Simulation summary

V_Hg (q = 0) in tetragonal HgLi2I4 in No. 111 (28-atom simulation cell) was studied in DFT-PBE, where its mean outward shift of the defect site's first shell of neighbours equals -0.485 Å and its largest shift of a host atom equals 0.770 Å.

V_Nb (q = 0) in trigonal NbHfN2 in No. 156 (36-atom simulation cell) was studied in DFT-PBEsol, where its mean outward shift of the defect site's first shell of neighbours equals 0.103 Å and its largest shift of a host atom equals 0.120 Å.